At the r²SCAN+rVV10 level, C18H22CuN4O8S2 in P-1 shows an elastic constant (C44) of 10.0 GPa, an elastic constant (C55) of 22.6 GPa, an elastic constant (C66) of 13.5 GPa, an elastic constant (C14) of -8.0 GPa, an elastic constant (C15) of -10.4 GPa and an elastic constant (C16) of 8.4 GPa.
According to r²SCAN+rVV10 shifted to the HSE06 gap, SrTcO4I in C2/m has a calculated onset above band gap of 0.14 eV, an onset of direct absorption at 10 per μm of 2.47 eV, a direct absorption at 589 nm of 0.00 per μm and an efficiency of an ideal solar cell 0.5 μm thick by direct absorption of 16.4 %.